Simulation summary

1. an As dangling bond (backed by one As, one Ga and one In) with added O near the interface of Al2O3 on As-terminated In0.5Ga0.5As(001), 0.9 Å into the In0.5Ga0.5As from interface 1, the upper As-terminated (001) face of In0.5Ga0.5As against Al2O3: hybrid DFT (HSE06) (remark: one site in one model; one charge is only metastable; a lower structure may be missing; the passivant also bonds to other atoms; this method missed its lab check) Fermi level position above the In0.5Ga0.5As VBM where the stable charge state changes between +1 and 0 -0.14 eV, Fermi level position above the In0.5Ga0.5As VBM where the stable charge state changes between +1 and -1 -0.54 eV, Fermi level position above the In0.5Ga0.5As VBM where the stable charge state changes between 0 and -1 -0.94 eV